DFT results

With optB86b-vdW, we obtain for Co₂FeNi₄Pt [Pmmm, #47] (remark: doubtful: it includes the strain energy of another functional's geometry) a formation energy per atom of -0.04 eV atom⁻¹.

Calculations on HgPb₂SnTe₄ [P2/m, #10] with N12 yield a formation energy per atom of -0.20 eV atom⁻¹.

Calculations on Lu2Co2O3Se2 [I4/mmm] with HSE06 (remark: not the ground state; doubtful: it includes the strain energy of another functional's geometry) yield a formation energy per atom of -2.13 eV atom⁻¹.

With GGA-PBEsol, we obtain for NY₅ [R-3m, #166] a formation energy per atom of -0.58 eV atom⁻¹.

Calculations on Au₂CuSb [P4/mmm, #123] with LDA yield a formation energy per atom of 0.10 eV atom⁻¹.

Experimentally, Fe2Si (phase not stated) has a formation enthalpy of -77.9 kJ/mol. Calculations on Fe₂Si [P-3m1, #164] (FM spin arrangement) with OFR2 (remark: doubtful: it includes the strain energy of another functional's geometry) yield a formation energy per atom of -0.35 eV atom⁻¹.

With vdW-DF2, we obtain for Nb2MoTe6 [C2/m] a formation energy per atom of -0.27 eV atom⁻¹.

With r²SCAN, we obtain for GeO₈Si₂Sn [Pm, #6] a formation energy per atom of -2.29 eV atom⁻¹.

Measurements on MnTe2 (Pa-3) find a formation enthalpy of -30 kcal/mol, or -0.434 eV/atom (298 K). With SevenNet-0 (machine-learned potential), we obtain for MnTe₂ [C2/m, #12] (remark: doubtful: it includes the strain energy of another functional's geometry) a formation energy per atom of -0.08 eV atom⁻¹.

Calculations on Li₆LuSe₈ [Fm-3m, #225] with BLYP (remark: doubtful: it includes the strain energy of another functional's geometry) yield a formation energy per atom of -0.75 eV atom⁻¹.

Calculations on ordered Ta₀.₅Nb₀.₅W₃ [P4/mmm, #123] with rSCAN yield a formation energy per atom of -0.07 eV atom⁻¹.

With OFR2, we obtain for Ga₂Ni₂Sr [P4/nmm, #129] (remark: doubtful: it includes the strain energy of another functional's geometry) a formation energy per atom of -0.40 eV atom⁻¹.

Calculations on Mo₂S₅TeW [P3m1, #156] with r2SCAN+D3(BJ) yield a formation energy per atom of -0.86 eV atom⁻¹.

With PET-OMat-S (machine-learned potential), we obtain for FeCo3N [Pm-3m] a formation energy per atom of -0.01 eV atom⁻¹.

With PET-MAD-S 1.6 (machine-learned potential), we obtain for BeAg2HfS4 [I-42m] a formation energy per atom of -0.91 eV atom⁻¹.

With MACE-MPA-0 (machine-learned potential), we obtain for CoNi₄Pt [Pmmm, #47] a formation energy per atom of -0.03 eV atom⁻¹.

Calculations on AuHfNi₄ [F-43m, #216] with optB88-vdW (remark: doubtful: it includes the strain energy of another functional's geometry) yield a formation energy per atom of -0.46 eV atom⁻¹.

With GGA-PBEsol, we obtain for BiO₂ [C2/c, #15] a formation energy per atom of -1.10 eV atom⁻¹.

Calculations on Cd₂MgSSe₂ [Imm2, #44] with HSE06 yield a formation energy per atom of -1.00 eV atom⁻¹.

Calculations on Gd4BiSbS4 [P4/mmm] with GGA-PBEsol yield a formation energy per atom of -1.39 eV atom⁻¹.

With MACE-MPA-0 (machine-learned potential), we obtain for Co2PdPtNi8 [C2/m] a formation energy per atom of 0.00 eV atom⁻¹.

With PET-MAD-S 1.6 (machine-learned potential), we obtain for In₅RhSc [P4/mmm, #123] a formation energy per atom of -0.46 eV atom⁻¹.

Calculations on Al₂Ga₃Hf₃ [Pmmm, #47] with r2SCAN+SOC yield a formation energy per atom of -0.45 eV atom⁻¹.

With r2SCAN+rVV10, we obtain for Se₆Sn₅ [R-3m, #166] a formation energy per atom of -0.42 eV atom⁻¹.